Cd<sub>2</sub>MgS<sub>2</sub>Te(11-20) surface (space group P3m1, no. 156), film thickness 10.6 Å
functional: DFT-PBEsol
E<sub>surf</sub>: 0.3 J/m2

lithium azide (LiN<sub>3</sub>) (space group C2/m, no. 12), (010) surface plane, film thickness 9.9 Å
functional: DFT-PBEsol
E<sub>surf</sub>: 0.2 J/m2

CaZrO3 (space group R-3), (0001) surface, 10.1 Å film
functional: SevenNet-0 (machine-learned potential)
E<sub>surf</sub>: 0.8 J/m2

double perovskite MoFeSr<sub>2</sub>O<sub>6</sub>(100) surface (space group I4/m, no. 87), film thickness 5.5 Å
functional: DFT (LDA)
remark: doubtful: it includes the strain energy of another functional's geometry
E<sub>surf</sub>: 1.3 J/m2

TlHg(110) surface (space group Pm-3m, no. 221), film thickness 8.0 Å
functional: vdW-DF
E<sub>surf</sub>: 0.4 J/m2

Sn<sub>2</sub>Pd<sub>4</sub>ScY(11-20) surface (space group R-3m, no. 166), film thickness 6.9 Å
functional: DFT-HSE06
remark: doubtful: it includes the strain energy of another functional's geometry
E<sub>surf</sub>: 1.2 J/m2

LiZrPtGa (space group F-43m), (110) surface, 11.1 Å film
functional: DFT-HSE06
remark: doubtful: it includes the strain energy of another functional's geometry
E<sub>surf</sub>: 1.8 J/m2

Ba3SnN (space group P63/mmc), (11-20) surface, 11.3 Å film
functional: DFT-PBEsol
E<sub>surf</sub>: 0.5 J/m2

In<sub>4</sub>ScY<sub>3</sub>(110) surface (space group P4/mmm, no. 123), film thickness 10.3 Å
functional: DFT-HSE06
remark: doubtful: it includes the strain energy of another functional's geometry
E<sub>surf</sub>: 0.9 J/m2

AlGa<sub>4</sub>AsSb<sub>4</sub>(010) surface (space group Cm, no. 8), film thickness 4.3 Å
functional: PET-OMat-S+D3(BJ) (machine-learned potential)
E<sub>surf</sub>: 0.6 J/m2

Heusler GaPd<sub>2</sub>Sc(110) surface, film thickness 11.1 Å
functional: DFT-HSE06
remark: doubtful: it includes the strain energy of another functional's geometry
E<sub>surf</sub>: 1.3 J/m2

In<sub>4</sub>CuAg<sub>2</sub>(001) surface (space group C2/m, no. 12), film thickness 10.5 Å
functional: DFT-PBEsol
E<sub>surf</sub>: 0.7 J/m2

NbW3Mo2 (space group Imma), (110) surface, 4.0 Å film
functional: SevenNet-l3i5 (machine-learned potential)
E<sub>surf</sub>: 3.9 J/m2

SnIn<sub>2</sub>Au<sub>6</sub>(010) surface (space group C2/m, no. 12), film thickness 8.0 Å
functional: vdW-DF3-opt1
E<sub>surf</sub>: 0.5 J/m2

Zn<sub>5</sub>Zr<sub>4</sub>Ca(110) surface (space group P4/mmm, no. 123), film thickness 4.7 Å
functional: DFT-HSE06
remark: doubtful: it includes the strain energy of another functional's geometry
E<sub>surf</sub>: 1.5 J/m2

CuBaSi(001) surface (space group P2<sub>1</sub>3, no. 198), film thickness 6.5 Å
functional: HISS
remark: doubtful: it includes the strain energy of another functional's geometry
E<sub>surf</sub>: 0.7 J/m2

Zn<sub>2</sub>MgTe<sub>3</sub>(100) surface (space group I-4m2, no. 119), film thickness 6.5 Å
functional: DFT-r2SCAN
E<sub>surf</sub>: 0.4 J/m2

CdTlSb(010) surface (space group Pnma, no. 62), film thickness 9.9 Å
functional: DFT-HSE06
remark: doubtful: it includes the strain energy of another functional's geometry
E<sub>surf</sub>: 0.3 J/m2

AgLaSeTe(11-20) surface (space group R-3m, no. 166), film thickness 11.8 Å
functional: DFT-PBEsol
E<sub>surf</sub>: 0.5 J/m2

SnZnCs<sub>2</sub>Te<sub>4</sub>(100) surface (space group I-42m, no. 121), film thickness 9.0 Å
functional: PET-MAD-S 1.6 (machine-learned potential)
E<sub>surf</sub>: 0.2 J/m2

SnMgNa<sub>2</sub>Se<sub>4</sub>(100) surface (space group I-4, no. 82), film thickness 6.9 Å
functional: DFT (LDA)
remark: doubtful: it includes the strain energy of another functional's geometry
E<sub>surf</sub>: 0.4 J/m2

Sc5SnBi4 (space group I4/m), (100) surface, 9.4 Å film
functional: HISS
remark: doubtful: it includes the strain energy of another functional's geometry
E<sub>surf</sub>: 0.8 J/m2

LaSb(110) surface (space group P4/mmm, no. 123), film thickness 14.6 Å
functional: DFT-HSE06
remark: doubtful: it includes the strain energy of another functional's geometry
E<sub>surf</sub>: 0.7 J/m2

CrW<sub>3</sub>V<sub>4</sub>(110) surface (space group P4/mmm, no. 123), film thickness 6.4 Å
functional: r2SCAN+rVV10
E<sub>surf</sub>: 3.5 J/m2

Sn<sub>2</sub>Au<sub>3</sub>Pd<sub>2</sub>(001) surface (space group C2/m, no. 12), film thickness 7.7 Å
functional: PET-OMat-S (machine-learned potential)
E<sub>surf</sub>: 0.8 J/m2

ScPd5Ag2 (space group I4/mmm), (100) surface, 9.9 Å film
functional: DFT-r2SCAN
E<sub>surf</sub>: 1.5 J/m2

Ni<sub>2</sub>Ca(10-10) surface (space group P6<sub>3</sub>/mmc, no. 194), film thickness 8.6 Å
functional: DFT-PBEsol
E<sub>surf</sub>: 1.2 J/m2

PtBa<sub>2</sub>Si(11-20) surface (space group R3m, no. 160), film thickness 8.6 Å
functional: DFT-r2SCAN
E<sub>surf</sub>: 0.5 J/m2

AlZrMg(10-10) surface (space group P-62m, no. 189), film thickness 6.8 Å
functional: DFT-PBEsol
E<sub>surf</sub>: 1.6 J/m2

ScSbO<sub>4</sub>(001) surface (space group P2<sub>1</sub>/c, no. 14), film thickness 13.2 Å
functional: DFT-HSE06
E<sub>surf</sub>: 1.5 J/m2

IrSr<sub>2</sub>O<sub>3</sub>(100) surface (space group Immm, no. 71), film thickness 3.6 Å
functional: DFT-HSE06
remark: doubtful: it includes the strain energy of another functional's geometry
E<sub>surf</sub>: 0.9 J/m2

Heusler InNi<sub>2</sub>Zr(110) surface, film thickness 8.8 Å
functional: DFT-r2SCAN
E<sub>surf</sub>: 1.6 J/m2